DFT results

## amorphous In-Ga-Zn-O (In:Ga:Zn = 1:2:1), O atom (neighbours Ga at 1.93 Å (which has 5 O), Ga at 1.95 Å (4 O), Zn at 1.98 Å (4 O), Zn at 2.16 Å (5 O)), quenched structure 5, no defects, broadening of 1 eV, energy axis shifted so the ZnO peak matches experiment
r2SCAN with a full core hole results
remark: such values missed their lab check; a learned potential made the glass
onset of the O K-edge absorption (where the cross-section reaches 0.25 Mb): 532.58 eV
centroid of the O K-edge absorption (over 528 to 548 eV): 538.77 eV
peak energy of the O K-edge absorption (1st of 2 peaks): 535.3 eV
peak energy of the O K-edge absorption (2nd of 2 peaks): 537.4 eV

## amorphous Ga-Zn oxide (Ga:Zn = 1:2), O atom (neighbours Zn at 1.93 Å (which has 4 O), Zn at 1.94 Å (4 O), Zn at 1.96 Å (4 O), Zn at 2.05 Å (5 O); 2.56 Å from the defect) at an O vacancy (charge 0; the missing O was bonded to 1 Ga and 3 Zn; nearest metals Ga at 1.4 Å, Zn at 1.6 Å, Zn at 2.2 Å, Zn at 2.3 Å and Zn at 3.2 Å), 1 eV broadening, energy scale calibrated to ZnO's measured peak
LAK with a full core hole on r2SCAN geometries results
remark: such values missed their lab check; a learned potential made the glass
onset of the O K-edge absorption (where the cross-section reaches 0.25 Mb): 532.04 eV
centroid of the O K-edge absorption (over 528 to 548 eV): 538.77 eV
peak energy of the O K-edge absorption (1st of 2 peaks): 535.4 eV
peak energy of the O K-edge absorption (2nd of 2 peaks): 544.5 eV

## amorphous In-Ga-Zn oxide (In:Ga:Zn = 10:1:1), O atom (neighbours Ga at 1.91 Å (which has 5 O), In at 2.07 Å (5 O), In at 2.25 Å (6 O)), defect-free, quenched sample 6, 1 eV broadening, energy scale calibrated to ZnO's measured peak
r2SCAN with half a core hole results
remark: such values missed their lab check; a learned potential made the glass
onset of the O K-edge absorption (where the cross-section reaches 0.25 Mb): 531.34 eV
centroid of the O K-edge absorption (over 528 to 548 eV): 538.56 eV
peak energy of the O K-edge absorption (1st of 3 peaks): 533.4 eV
peak energy of the O K-edge absorption (2nd of 3 peaks): 538.9 eV
peak energy of the O K-edge absorption (3rd of 3 peaks): 542.3 eV

## amorphous Ga-Zn oxide (Ga:Zn = 1:5), O atom (neighbours Zn at 1.94 Å (which has 4 O), Zn at 1.96 Å (4 O), Zn at 1.97 Å (4 O), Zn at 1.99 Å (4 O)), defect-free, quenched sample 7, 1 eV broadening, energy scale calibrated to ZnO's measured peak
r2SCAN with a full core hole results
remark: such values missed their lab check; a learned potential made the glass
onset of the O K-edge absorption (where the cross-section reaches 0.25 Mb): 532.43 eV
centroid of the O K-edge absorption (over 528 to 548 eV): 538.63 eV
peak energy of the O K-edge absorption (1st of 2 peaks): 535.0 eV
peak energy of the O K-edge absorption (2nd of 2 peaks): 543.0 eV